Simulation summary

We ran r²SCAN+rVV10//rev-vdW-DF2 on CCHCHCHCHC adsorbed on Si-terminated Mo3Si(110) (remark: the same calculation in rev-vdW-DF2 missed its lab check) and found that its formation energy relative to CH4(g) and H2(g) is 7.93 eV.
When interstitial O in amorphous In-Ga-O with an In/Ga atomic ratio of 2/1 (where the defect of charge 0 is a peroxide species, first O coordinated to Ga at 1.86 Å and In at 2.17 Å, second to In at 2.22 and 2.52 Å, E_F at the bottom of the conduction band, with respect to 1/2 O2) is calculated with DFT-r2SCAN (remark: a learned potential made the glass; not checked against measurements, and a related check on crystals missed; one site in one model), the formation energy in charge state 0 is 0.86 eV.
When Mo(111) with adsorbed CH2CH is calculated with r²SCAN+rVV10//rev-vdW-DF2 (remark: the same calculation in rev-vdW-DF2 missed its lab check), the formation energy relative to CH4(g) and H2(g) is 1.38 eV.
We ran RPBE//rev-vdW-DF2 on Cu(cyclo[CH2CH2CHCHCH2CHCHCH])(hfac) adsorbed on Al-terminated θ-CuAl2(001) (hfac: hexafluoroacetylacetonate) (remark: the same calculation in rev-vdW-DF2 missed its lab check; a pose with a barely broken bond is lower; some starts fell apart, so it may be short-lived) and found that its formation energy referenced to solid Cu and gas-phase CH4, H2O, HF and H2 is 20.10 eV.
We ran DFT-r2SCAN on the F-for-O substitution in amorphous In-Zn oxide with 1 In to every 1 Zn (average over sites, Fermi energy at the conduction band bottom, with respect to ½F2 and ½O2) (remark: a learned potential made the glass; not checked against measurements; some sites trap no further electrons) and found that its formation energy in charge state +1 is -1.52 eV.
We ran rev-vdW-DF2 on SiHF2 on the Si-terminated (111) surface of C54-phase TiSi2 (remark: this method missed its lab check) and found that its formation energy relative to HF(g), SiH4(g) and H2(g) is -2.90 eV.
When SiCl* on Co/Si-terminated CoSi(100) with Si* preadsorbed at 16.2 nm⁻² (slab cell with a surface area of 1.17 nm²) is calculated with RPBE//rev-vdW-DF2 (remark: the same calculation in rev-vdW-DF2 missed its lab check on clean surfaces; the surface itself rearranges; the layer rearranges into a lower form than its reference; an adsorbed state may be short-lived; the layer is metastable), the formation energy relative to SiH4(g), HCl(g) and H2(g) is -1.48 eV and the adsorption energy difference from the bare surface (positive if weaker) is -0.64 eV.
We ran DFT-r2SCAN on amorphous In2O3 with one O atom replaced by N (O site with O–In bonds of 2.09, 2.10 and 2.17 Å before defect formation, ε_F at the CBM, μ = ½E(N2) and ½E(O2)) (remark: a learned potential made the glass; not checked against measurements, and a related check on crystals missed; one site in one model) and found that its formation energy in charge state +1 is 5.36 eV.